{"formula": "a-SiN:H with 20 at.% H (Si44N62H26 model)", "case": "reaction Si-N + H2 → Si-H + H-N of one molecule with one Si-N bond, for one representative 1.8 Å Si–N bond, attacked Si coordinated by 4 N, leaving N by 3 Si, at 113° and 140° to the breaking bond", "xc": "rev-vdW-DF2 on r2SCAN+rVV10 geometries", "remark": "the same calculation in r2SCAN+rVV10 missed its lab check on reaction energies; the glass is a bond-switching model", "ΔE_rxn (vs. free molecule + empty glass, negative = favourable) [eV]": 1.56}
{"formula": "hydrogen-free silicon oxycarbide glass with 9 atomic percent carbon (simulated as Si42C10O64)", "case": "one HCl molecule, min.-energy site, 1 cell, d(center–nearest atom) = 3.16 Å in pristine glass, min. contact d(H···O) = 1.96 Å", "xc": "r2SCAN+rVV10", "remark": "not checked against measurements; the glass is a bond-switching model; for the intact gas, which may also react with the glass", "solution energy (relative to the free gas, negative if bound) [eV]": -0.44, "change in zero-point energy on dissolution [eV]": 0.05}
{"formula": "hydrogenated amorphous silicon carbide (SiC:H) with 42% H (modelled as Si40C44H60)", "case": "reaction Si-C + HF → Si-F + H-C of one molecule with one Si-C bond, at one 1.9 Å bond picked for a low transition state, with the attacked Si bonded to 4 C, and the leaving C to 4 Si at angles of 86°, 121° and 122° to the bond", "xc": "r2SCAN+rVV10", "remark": "this method missed its lab check on reaction energies; the glass is a bond-switching model", "Gibbs free energy of reaction at 25 °C with each gas at 1 bar [eV]": 0.68, "Gibbs free energy of reaction at 400 °C with each gas at 1 bar [eV]": 1.26, "Gibbs free energy of reaction at 900 °C with each gas at 1 bar [eV]": 2.01}
{"formula": "InGaZnO4 in a low-density amorphous state at 5.53 g/cm³", "case": "Ga atom (bonded to 4 O; 3.84 Å from the defect) at interstitial H (charge -1; as H on metal; nearest metals Ga at 1.7 Å, Zn at 1.8 Å, Zn at 2.1 Å, Zn at 3.3 Å and Ga at 3.7 Å)", "xc": "r2SCAN", "remark": "such values missed their lab check; a learned potential made the glass; usually not the lowest form at this charge; includes a lasting rearrangement of the glass", "⁷¹Ga quadrupolar coupling constant C_Q [MHz]": 20.7, "asymmetry parameter η of the electric field gradient tensor": 0.41}